Calculated properties

## KYCu2P2 [P-3m1]
r²SCAN results
average Bader volume of K: 21.0 Å3
average Bader volume of Y: 14.3 Å3
average Bader volume of Cu: 16.6 Å3
average Bader volume of P: 25.9 Å3

## CsScH2As2O8 [P-1, #2]
r²SCAN results
average Bader volume of Cs: 36.8 Å3
average Bader volume of Sc: 8.4 Å3
average Bader volume of H: 1.5 Å3
average Bader volume of As: 7.7 Å3
average Bader volume of O: 16.7 Å3